First-principles data

Q: What does r²SCAN+U+rVV10 shifted to the HSE06 gap give for orthorhombic NiCo2O6 (Cmce)?
A: The refractive index n_a at 589 nm is 3.61, the refractive index for 589 nm light polarised parallel to the b-axis is 3.54 and the refractive index n in the crystallographic c direction at λ = 589 nm is 2.69.